{"compound": "Pt₂CuGa", "space_group": "P4/mmm", "method": "PET-OMat-S (machine-learned potential)", "lowest zone-centre optic mode frequency (negative when imaginary) [cm⁻¹]": 75.63}
{"compound": "BiScSb₂S₆", "space_group": "R3m", "method": "rVV10", "lowest zone-centre optic mode frequency (negative when imaginary) [cm⁻¹]": 20.47}
{"compound": "Pd2B", "space_group": "Pnnm", "system": "-3.6% biaxial strain in the (100) plane", "method": "DFT-HSE06", "lowest zone-centre optic mode frequency (negative when imaginary) [cm⁻¹]": 85.73}
{"compound": "Ti₃Zn₂In", "space_group": "P4/mmm", "method": "SevenNet-0 (machine-learned potential)", "lowest zone-centre optic mode frequency (negative when imaginary) [cm⁻¹]": 66.25}
{"compound": "C40 tungsten disilicide", "system": "+2% equibiaxial strain in (101̄0), other strain components zero", "method": "DFT-PBEsol", "lowest zone-centre optic mode frequency (negative when imaginary) [cm⁻¹]": 142.4}
{"compound": "spinel cadmium aluminate", "system": "+4.5% shear, axes [110] and [001]", "method": "DFT-r2SCAN", "lowest zone-centre optic mode frequency (negative when imaginary) [cm⁻¹]": 140.3, "average high-frequency dielectric constant": 3.452, "static refractive index n(0) averaged over directions": 1.858}
{"compound": "delafossite CuInO2", "space_group": "R-3m", "system": "+0.75% uniaxial strain along [11-20]", "method": "HISS", "lowest zone-centre optic mode frequency (negative when imaginary) [cm⁻¹]": 128.5}
{"compound": "B2 RuAl", "space_group": "Pm-3m", "system": "-1.5% biaxial strain in the (110) plane", "method": "DFT-HSE06", "lowest zone-centre optic mode frequency (negative when imaginary) [cm⁻¹]": 311.2}